DFT results

InGa₂SbAs₂ (space group #156), neutral antisite Ga on the As sublattice (next to 3 Ga and 1 In), 24-atom cell, chemical potentials of the pure elements by MACE-MPA-0 (machine-learned potential) => formation energy E_f 0.9 eV
Ga8Se5S3 (space group Cm), neutral Se vacancy (site 2 of 5), 32-atom cell, from the pure elements by DFT (LDA) (remark: doubtful: it includes the strain energy of another functional's geometry) => formation energy E_f 2.9 eV
LaIn₃ (space group #221), neutral La vacancy, 32-atom supercell, La-rich conditions by DFT-PBE => formation energy E_f 2.9 eV
Al₆P₂AsSb₃ (space group #25), neutral Al vacancy (site 1 of 6), 24-atom cell, chemical potentials of the pure elements by DFT-r2SCAN => formation energy E_f 4.7 eV
CuIn₂O₄ (space group #227), neutral O self-interstitial, 28-atom cell, chemical potentials of the pure elements by DFT-r2SCAN (remark: doubtful: it includes the strain energy of another functional's geometry) => formation energy E_f 0.8 eV
ferroelectric orthorhombic HfO₂, neutral interstitial Li atom, 24-atom supercell, Hf-rich conditions by DFT-r2SCAN => formation energy E_f 2.3 eV
ZnGePAs (space group #160), neutral P vacancy, 28-atom cell, chemical potentials of the pure elements by DFT (LDA) (remark: doubtful: it includes the strain energy of another functional's geometry) => formation energy E_f 1.5 eV
MoVSeTe₃ (space group #156), neutral vanadium vacancy, 24-atom cell, chemical potentials of the pure elements by rev-vdW-DF2 => formation energy E_f 1.9 eV
SnSi₄CGe₄ (space group #8), neutral Si vacancy (site 4 of 4), 30-atom cell, chemical potentials of the pure elements by DFT (LDA) (remark: doubtful: it includes the strain energy of another functional's geometry) => formation energy E_f 1.6 eV
Hf₂ZrC₂N (space group #156), neutral Zr vacancy, 24-atom supercell at +2.4% equibiaxial strain parallel to (0001), pure elements as reservoirs by PET-MAD-S 1.6 (machine-learned potential) => formation energy E_f 6.3 eV
FeOCl-type TiNI, neutral antisite I on the Ti sublattice, 24-atom cell, chemical potentials of the pure elements by MACE-MPA-0 (machine-learned potential) (remark: doubtful: it includes the strain energy of another functional's geometry) => formation energy E_f 8.9 eV
In2GaAl3N6 (space group P3m1), neutral Ga-on-In antisite (site 1 of 2), 36-atom cell, from the pure elements by PBEsol+D3(BJ) (remark: doubtful: it includes the strain energy of another functional's geometry) => formation energy E_f -1.2 eV
Sn₃GeSi₂N₈ (space group #44), neutral Sn vacancy (6-fold site), 28-atom cell, chemical potentials of the pure elements by PET-OMat-S (machine-learned potential) => formation energy E_f 6.3 eV
Sb₆Se₂Te₇ (space group #12), neutral Sb self-interstitial, 30-atom cell, chemical potentials of the pure elements by r²SCAN+D3(BJ) => formation energy E_f 1.7 eV
Co2ZrSi2 (space group I4/mmm), neutral Si vacancy, 25-atom cell, from the pure elements by DFT-PBEsol => formation energy E_f 3.9 eV
Ge₄SiC (space group #156), neutral antisite Si on the C sublattice, 24-atom cell, chemical potentials of the pure elements by MACE-MPA-0 (machine-learned potential) => formation energy E_f -1.5 eV